IrRhZnGa (F-43m), +3% biaxial strain in the (110) plane by GGA-PBEsol → lowest optical phonon at the zone centre (negative if imaginary) 138.2 cm⁻¹
Cs2O8Se2Sr (R-3m, No. 166) by r2SCAN meta-GGA → energy of formation -1.68 eV/atom